DFT results

[rev-vdW-DF2] the reaction SiF3I* → SiF3* + I* on Ni/Si-terminated NiSi(111): Si-I distance in the transition state (breaking bond) = 2.54 Å, magnitude of the transition state's imaginary frequency (rigid slab) = 87 cm-1, net Bader charge on the adsorbate in the transition state = -0.18 e, zero-point correction to the forward barrier = -0.02 eV
[rev-vdW-DF2] *SiBrI3 → *SiBrI2 + *I on C54-TiSi2(111) (Si-terminated): Si-I distance in the transition state (breaking bond) = 2.63 Å, magnitude of the transition state's imaginary frequency (rigid slab) = 19 cm-1, net Bader charge on the adsorbate in the transition state = -0.25 e, zero-point correction to the forward barrier = -0.02 eV
[rev-vdW-DF2] SiClI3_ads → SiClI2_ads + I_ads on silicon-terminated tetragonal MoSi2(112) (remark: the saddle is mainly another motion than the bond's breaking; further bonds break past the saddle): Si-I distance in the transition state (breaking bond) = 4.20 Å, magnitude of the transition state's imaginary frequency (rigid slab) = 58 cm-1, net Bader charge on the adsorbate in the transition state = -0.85 e, zero-point correction to the forward barrier = -0.01 eV
[rev-vdW-DF2] cyclo[CH(SiI2)CHCHCHCH](ads) → cyclo[CH(SiI)CHCHCHCH](ads) + I(ads) on the mixed Ru/Si-terminated (110) surface of CsCl-structured RuSi: Si-I distance in the transition state (breaking bond) = 2.87 Å, magnitude of the transition state's imaginary frequency (rigid slab) = 26 cm-1, net Bader charge on the adsorbate in the transition state = -0.24 e, zero-point correction to the forward barrier = -0.01 eV
[rev-vdW-DF2] reaction SiI2N(C(CH3)(NCH3))(CH3)* → SiIN(C(CH3)(NCH3))(CH3)* + I* on Sc/Si-terminated ScSi(010) (axes c < a < b) (remark: the program warned about an electronic state; the saddle is mainly another motion than the bond's breaking): Si-I distance in the transition state (breaking bond) = 2.79 Å, magnitude of the transition state's imaginary frequency (rigid slab) = 28 cm-1, net Bader charge on the adsorbate in the transition state = -1.90 e, zero-point correction to the forward barrier = 0.00 eV
[rev-vdW-DF2] SiH3I* → SiH3* + I* on the Si-terminated Mo3Si(110) surface (remark: it probably has a faster way to split): Si-I distance in the transition state (breaking bond) = 2.92 Å, magnitude of the transition state's imaginary frequency (rigid slab) = 39 cm-1, net Bader charge on the adsorbate in the transition state = -0.52 e, zero-point correction to the forward barrier = -0.02 eV
[rev-vdW-DF2] SiFI3* → SiFI2* + I* on the Si-terminated TaSi2(10-12) surface: Si-I distance in the transition state (breaking bond) = 2.68 Å, magnitude of the transition state's imaginary frequency (rigid slab) = 24 cm-1, net Bader charge on the adsorbate in the transition state = -0.21 e, zero-point correction to the forward barrier = -0.02 eV